Computed values

Lu on Hf's site next to Sc on Hf's site in monoclinic HfO2 [P21/c] (charge -1, spin 1/2, about C1 symmetry) was studied in HSE06 (remark: this charge is never the stable one), where its total spin-up minus spin-down population of the Hf atoms equals -0.01 electrons, its total spin-up minus spin-down population of the Lu atoms equals 0.00 electrons, its total spin-up minus spin-down population of the O atoms equals 1.03 electrons and its total spin-up minus spin-down population of the Sc atoms equals -0.01 electrons.